crystal & space group & system & functional & result \\
\hline
KNbO3 & Pm-3m & - & DFT (PBEsol) & calculated energy gap 1.51 eV \\
Al$_2$Ga$_5$P$_2$As$_5$ & No. 160 & uniaxial [1-100] strain of -1.5% & DFT (PBE) & E$_{strain}$ 1.925 meV atom⁻¹; applied uniaxial stress (σ > 0 for tension) -1.708 GPa \\
pyrite-type CdS$_2$ & No. 205 & uniaxial [111] strain of +1% & PET-OMat-S (machine-learned potential) & volume per atom 22.0 Å3/atom \\
MgSnCd$_2$O$_4$ & No. 25 & - & MACE-MPA-0+D3(BJ) (machine-learned potential) & volume per atom 15.8 Å3/atom \\